DFT results

At the HSE06 level, Zr2V3Pt (P63/mmc) shows a density of states within about 0.4 eV of the Fermi energy of 0.593 states/eV per atom.
At the LDA level, S substituting for Se (site 2 of 3) in NiV₂Se₆ (C2/m, no. 12) (substitution level 1/18) (remark: doubtful: it includes the strain energy of another functional's geometry) shows a substitution energy of -0.59 eV.
At the r²SCAN level, TaW3Se5Te3 (P3m1) shows a density of states within about 0.4 eV of the Fermi energy of 0.242 states/eV per atom.
At the PBEsol level, a neutral missing Sc atom (site 3 of 3) in Sc₅Rh₆Ga (Immm, no. 71) (simulation box of 24 atoms) shows a density of states within about 0.4 eV of the Fermi energy of 0.342 states/eV per atom.
At the LDA level, a (110) slab of NbIr₈ (I4/mmm, no. 139) (d_slab = 5.8 Å) (remark: doubtful: it includes the strain energy of another functional's geometry) shows a surface energy per unit area of 3.59 J/m^2.
At the r²SCAN level, Cu₂SiTe₃ (Fdd2, no. 43) shows a hole eff. mass (directional harmonic avg.) of 0.166 m_0.
According to PBEsol, Zr₆GaBi₂ (P6̄2m, no. 189) has a bulk modulus B_0 of 112 GPa.
At the r2SCAN+D3(BJ) level, a (110) slab of Sc₅Ag₄Al (P4/mmm, no. 123) (d_slab = 4.8 Å) shows a work function of 3.71 eV.
At the PBEsol+SOC level, a (100) slab of MgNd₂Ni₂ (P4/mbm, no. 127) (d_slab = 3.7 Å) shows a surface energy per unit area of 1.10 J/m^2.
At the v2-sregTM level, the (100) surface of weissbergite (TlSbS2) (P-1) (8.6 Å film) shows an ionisation energy of 5.13 eV.
According to r2SCAN+SOC, the (100) surface of BaAuSn (Imm2) (4.9 Å film) has a CBM depth below vacuum of 2.66 eV.
According to HISS, a (100) slab of Zr₃GaO (Cmcm, no. 63) (d_slab = 6.9 Å) has a density of states within about 0.2 eV of the Fermi energy of 0.493 states/eV per atom.
According to SevenNet-l3i5 (machine-learned potential), Au substituting for Ta (site 2 of 2) in 4H(b)-tantalum diselenide (substitution level 1/12) (remark: doubtful: it includes the strain energy of another functional's geometry) has a substitution energy of 2.55 eV.
At the LDA level, Ti₂Bi (I4/mmm, no. 139) (remark: doubtful: it includes the strain energy of another functional's geometry) shows an enthalpy of formation of -0.18 eV/atom.
At the HSE06 level, Sc2PBi (R3m) shows a calculated band-gap energy of 0.00 eV.
According to PET-OMat-S (machine-learned potential), Hf₂VC₃ (P3̄m1, no. 164) has an enthalpy of formation of -0.76 eV/atom.
At the r2SCAN+rVV10 level, P substituting for O (site 1 of 2) in Rh2O3(II)-type iron(III) oxide (substitution level 1/24) (remark: doubtful: the run may have ended in a false, metastable or unconverged electronic or spin state) shows a total spin moment m_s of the cell of 65 μB.
At the r2SCAN-L level, Te substituting for Sb in In₄N₂PSb (Amm2, no. 38) (substitution level 1/4) shows a density of states within about 0.4 eV of the Fermi energy of 0.160 states/eV per atom.
According to PBEsol, SrCuO₂ (P2₁/m, no. 11) has a mean atomic volume of 14.1 Å³ per atom.
According to r²SCAN, a neutral missing Ag atom (site 5 of 7) in AuAg₁₄Bi (Amm2, no. 38) (simulation box of 32 atoms) has a density of states within about 0.4 eV of the Fermi energy of 0.292 states/eV per atom.
According to LDA, Hf2ZrCo (Cmc21) (remark: doubtful: it includes the strain energy of another functional's geometry) has an enthalpy of formation of -0.24 eV/atom.
At the r²SCAN level, a neutral Mg vacancy in MgIn2Se4 (Fd-3m) (28-atom cell, from the pure elements) shows a formation energy E_f of 4.78 eV.
At the r2SCAN+SOC level, Ti₃HfCN₃ (Amm2, no. 38) shows a density of states within about 0.4 eV of the Fermi energy of 0.360 states/eV per atom.
According to r2SCAN-L, a (101̄0) slab of Zr₃Co₂PtAl₃ (P6̄2m, no. 189) (d_slab = 18.0 Å) has a density of states within about 0.2 eV of the Fermi energy of 0.712 states/eV per atom.
At the HSE06 level, a neutral Fe-on-B antisite (site 1 of 2) in Fe2B2O5 (P-1) (36-atom cell, from the pure elements) (remark: doubtful: it includes the strain energy of another functional's geometry) shows a formation energy E_f of 4.04 eV.
According to r²SCAN, neutral antisite Cu on the In sublattice in CuIn₂AsTe₂ (I4̄m2, no. 119) (pure-element reservoirs, 30-atom supercell) has a formation energy E_f of 1.32 eV.
According to MS-PBEl, Ba3CaSr2Fe2O12 (P-4) has a calculated band-gap energy of 0.00 eV.
At the HSE06 level, the (110) surface of Co2AlSi (P4/mmm) (3.8 Å film) (remark: doubtful: it includes the strain energy of another functional's geometry) shows a surface energy per unit area of 1.38 J/m^2.
At the r2SCAN+rVV10 level, neutral antisite Ti on the Co sublattice in Ti₅Co₃ (P6₃/mcm, no. 193) (simulation box of 32 atoms) shows a density of states within about 0.4 eV of the Fermi energy of 1.013 states/eV per atom.
According to PBEsol, La₃GdCd₁₂ (P6̄m2, no. 187) has a total magnetic moment per atom of 0.45 μ_B/atom.
According to PBEsol, La₈Ag₂Al (C2/m, no. 12) has a bulk modulus B_0 of 40 GPa.
According to HSE06, Bi substituting for Sn in kesterite-type CZTS (substitution level 1/5) has a calculated widest DOS gap near the Fermi level E_F of 0.831 eV, a calculated energy of the lowest unoccupied state relative to the highest occupied state of 0.450 eV, a total spin moment m_s of the cell of 1 μB and a max. atomic spin moment m_s of 0.144 μB.